DFT results

[rigid-ion Morse (force field)] LiNbO3-type magnesium metasilicate, (112̄0)-oriented surface, film thickness 9.8 Å: surface energy γ = 1.68 J m⁻²
[PBEsol] Ti₄CN (space group Cmmm, no. 65), (100)-oriented surface, film thickness 10.6 Å (remark: doubtful: it includes the strain energy of another functional's geometry): surface energy γ = 2.96 J m⁻²
[SevenNet-0 (machine-learned potential)] CoCuGeSi (space group Pmn2₁, no. 31), (010)-oriented surface, film thickness 11.3 Å: surface energy γ = 1.18 J m⁻²
[PET-MAD-S 1.6 (machine-learned potential)] InGa₂AlP₄ (space group Cm, no. 8), (010)-oriented surface, film thickness 3.9 Å: surface energy γ = 0.64 J m⁻²
[r2SCAN] NiCu3 (space group R-3m), (11-20) surface, 6.2 Å film (remark: doubtful: it includes the strain energy of another functional's geometry): surface energy γ = 2.05 J m⁻²
[PBEsol] hafnium silicate (space group Cmmm, no. 65), (010)-oriented surface, film thickness 13.0 Å: surface energy γ = 1.31 J m⁻²
[PBEsol] iron (space group Fm3̄m, no. 225), (001)-oriented surface, film thickness 8.5 Å (remark: doubtful): surface energy γ = 3.85 J m⁻²; vs experiment: Fe (phase not stated): mean surface energy 2.1 J/m² (generally measured just below melting point)
[BLYP] AuAg3 (space group R-3m), (11-20) surface, 4.3 Å film (remark: doubtful: it includes the strain energy of another functional's geometry): surface energy γ = 0.63 J m⁻²
[PBEsol] Ge₃Si₂C₃ (space group P3m1, no. 156), (112̄0)-oriented surface, film thickness 8.2 Å (remark: doubtful: it includes the strain energy of another functional's geometry): surface energy γ = 0.95 J m⁻²
[PBEsol] AuCu₂Al (space group Pmmm, no. 47), (110)-oriented surface, film thickness 4.4 Å: surface energy γ = 1.12 J m⁻²
[PET-OMAD-S (machine-learned potential)] Ta2C (space group R-3m), (10-11) surface, 13.2 Å film (remark: doubtful: the cells may differ in a second way, such as a distortion that only some of them made, so their differences needn't come from the stated change): surface energy γ = 2.83 J m⁻²
[PET-OMat-S (machine-learned potential)] chalcopyrite CdGeP2 (space group I-42d), (110) surface, 4.0 Å film: surface energy γ = 0.50 J m⁻²
[PET-OMat-S (machine-learned potential)] NbW3 (space group Cmmm), (010) surface, 4.5 Å film: surface energy γ = 2.85 J m⁻²
[PBE] LaRu₂As₂ (space group I4/mmm, no. 139), (100)-oriented surface, film thickness 4.2 Å (remark: doubtful: it includes the strain energy of another functional's geometry): surface energy γ = 1.16 J m⁻²
[r2SCAN] zinc-blende InP (space group F-43m), (110) surface, 8.4 Å film (remark: doubtful: it includes the strain energy of another functional's geometry): surface energy γ = 0.71 J m⁻²; vs experiment: surface energy 0.86 J/m² (single crystal, (110) face, indentation bend fracture)
[PBE] K4ZnP2 (space group R-3m), (11-20) surface, 8.5 Å film: surface energy γ = 0.31 J m⁻²